With r²SCAN, we obtain for Si→Ga substitution at the NiSi(001)/Si(001) junction interface (1.12×10¹⁴ per cm²) (remark: the contact is strongly strained; an idealized interface; this method failed its lab check) an energy relative to the main interface site (in place of Si, in the interior of Si) of 1.00 eV, an energy relative to the main interface site (in place of Si, in the seventh atomic layer of Si) of 0.94 eV, an energy relative to the main interface site (in place of Si, in the third atomic layer of Si) of 0.60 eV, an energy relative to the main interface site (in place of Si, in the first atomic layer of Si) of 0.19 eV, an energy relative to the main interface site (in place of Si, in the second atomic layer of NiSi) of 0.00 eV and an energy relative to the main interface site (in place of Si, in the interior of NiSi) of 0.33 eV. With r²SCAN, we obtain for Bi in place of Si at the interface of Ti5Si3(0001) on Si(111) (1.95×10¹⁴ per cm²) (remark: a nearly equal site gives another shift; the contact is strongly strained; an idealized interface; this method failed its lab check) an energy relative to the main interface site (in place of Si, in the interior of Si) of 1.24 eV, an energy relative to the main interface site (in place of Si, in the sixth atomic layer of Si) of 1.05 eV, an energy relative to the main interface site (in place of Si, in the third atomic layer of Si) of 0.43 eV, an energy relative to the main interface site (in place of Si, in the second atomic layer of Si) of 0.00 eV, an energy relative to the main interface site (in place of Si, in the first atomic layer of Si) of 0.02 eV and an energy relative to the main interface site (in place of Ti, in the interior of Ti5Si3) of 1.17 eV. With HSE06, we obtain for Sn substituting for Al or Ga at the AlN/GaN(0001) interface (2.85×10¹⁴ per cm²) an energy relative to the main interface site (in place of Ga, in the interior of GaN) of -0.12 eV, an energy relative to the main interface site (in place of Ga, in the third atomic layer of GaN) of 0.00 eV and an energy relative to the main interface site (in place of Al, in the interior of AlN) of 0.28 eV. With r²SCAN, we obtain for abrupt SiO₂/Si(110) interface containing interstitial nickel (1.59×10¹⁴ per cm²) (remark: energies inside the insulator are largely the cost of charging the slab; an idealized interface; this method failed its lab check) an energy relative to the main interface site (as an interstitial, in the interior of Si) of 0.11 eV, an energy relative to the main interface site (as an interstitial, in the interface) of 0.00 eV, an energy relative to the main interface site (in place of O, in the interior of SiO2) of 2.24 eV and an energy relative to the main interface site (as an interstitial, in the interior of SiO2) of 3.12 eV. Calculations on Y in place of Co at the interface of CoSi2(001) on Si(001), sevenfold (1.69×10¹⁴ per cm²) with HSE06 (remark: another sort of site lies lower; the contact is strongly strained; a lone dopant may differ; an idealized interface; the same calculation in r2SCAN failed its lab check) yield an energy relative to the main interface site (in place of Co, in the interface) of 0.00 eV, an energy relative to the main interface site (as an interstitial, in the interface) of -0.15 eV and an energy relative to the main interface site (in place of Co, in the interior of CoSi2) of 4.42 eV. With r²SCAN, we obtain for copper in an interstitial site at the Si(110)/SiO₂ interface, graded-interface model (1.59×10¹⁴ per cm²) (remark: another sort of site lies lower; a nearly equal site gives another shift; energies inside the oxide are probably several eV too high; an idealized interface; this method failed its lab check) an energy relative to the main interface site (as an interstitial, in the interior of Si) of 0.05 eV, an energy relative to the main interface site (as an interstitial, in the interface) of 0.00 eV, an energy relative to the main interface site (in place of O, in the interface) of -0.22 eV, an energy relative to the main interface site (in place of O, in the interior of SiO2) of 1.57 eV and an energy relative to the main interface site (as an interstitial, in the interior of SiO2) of 1.98 eV. Calculations on Cu as an interstitial at the interface of Si0.75Ge0.25 on Si(110) (1.19×10¹⁴ per cm²) with HSE06 (remark: the alloy is an ordered stand-in) yield an energy relative to the main interface site (as an interstitial, in the interior of Si) of 0.01 eV, an energy relative to the main interface site (as an interstitial, in the interface) of 0.00 eV and an energy relative to the main interface site (as an interstitial, in the interior of Si0.75Ge0.25) of 0.06 eV. Calculations on Se in place of N at the interface of Al0.25Ga0.75N on GaN(0001) (2.85×10¹⁴ per cm²) with HSE06 yield an energy relative to the main interface site (in place of N, in the interior of GaN) of 0.01 eV, an energy relative to the main interface site (in place of N, in the fourth atomic layer of GaN) of 0.00 eV, an energy relative to the main interface site (in place of N, in the second atomic layer of GaN) of 0.02 eV and an energy relative to the main interface site (in place of N, in the interior of Al0.25Ga0.75N) of 0.14 eV. With r²SCAN, we obtain for S substituting for Si at the β-Si₃N₄/Si(111) interface (1.95×10¹⁴ per cm²) (remark: another sort of site lies lower; a lone dopant may differ; an idealized interface; this method failed its lab check) an energy relative to the main interface site (in place of Si, in the interior of Si) of 0.92 eV, an energy relative to the main interface site (in place of Si, in the sixth atomic layer of Si) of 0.88 eV, an energy relative to the main interface site (in place of Si, in the third atomic layer of Si) of 0.04 eV, an energy relative to the main interface site (in place of Si, in the first atomic layer of Si) of 0.16 eV, an energy relative to the main interface site (in place of Si, in the second atomic layer of Si) of 0.00 eV and an energy relative to the main interface site (in place of N, in the interface) of -0.71 eV. With r²SCAN, we obtain for TiSi(101)/Si(001) junction with Pt replacing Ti at the interface (1.69×10¹⁴ per cm²) (remark: another sort of site lies lower; a lone dopant may differ; an idealized interface; this method failed its lab check) an energy relative to the main interface site (in place of Si, in the interior of Si) of 0.51 eV, an energy relative to the main interface site (in place of Si, in the first atomic layer of Si) of -1.60 eV, an energy relative to the main interface site (in place of Ti, in the first atomic layer of TiSi) of 0.14 eV, an energy relative to the main interface site (in place of Ti, in the second atomic layer of TiSi) of 0.00 eV, an energy relative to the main interface site (in place of Ti, in the third atomic layer of TiSi) of 0.12 eV and an energy relative to the main interface site (in place of Ti, in the interior of TiSi) of 0.12 eV. With HSE06, we obtain for F_i at the Si₀.₅Ge₀.₅/Ge(001) heterointerface (1.55×10¹⁴ per cm²) (remark: the alloy is an ordered stand-in) an energy relative to the main interface site (as an interstitial, in the interior of Ge) of 0.28 eV, an energy relative to the main interface site (as an interstitial, in the interface) of 0.00 eV and an energy relative to the main interface site (as an interstitial, in the interior of Si0.5Ge0.5) of 0.10 eV. Calculations on Sn substituting for Ge at the NiGe(212)/Ge(001) interface (1.55×10¹⁴ per cm²) with r²SCAN (remark: the contact is strongly strained; an idealized interface; this method failed its lab check) yield an energy relative to the main interface site (in place of Ge, in the interior of NiGe) of 0.44 eV.